Calculated properties

| Compound | Theory | Remark | Activation barrier with respect to the separately adsorbed reactants [eV] |
|---|---|---|---|
| the reaction cyclo[C(CCH2)CHCH(O)CHCH]* + O* → cyclo[C(CCH)CHCH(O)CHCH]* + OH* on Ru(10-11) | optB88-vdW//rev-vdW-DF2 | the same calculation in rev-vdW-DF2 missed its lab check | 1.39 |
| CHCHCHCHCC* + O* → CHCCHCHCC* + OH* step on the (110) surface of Mo | r2SCAN+rVV10//rev-vdW-DF2 | the same calculation in rev-vdW-DF2 missed its lab check; a lower path, on which other bonds change too, may exist | 1.72 |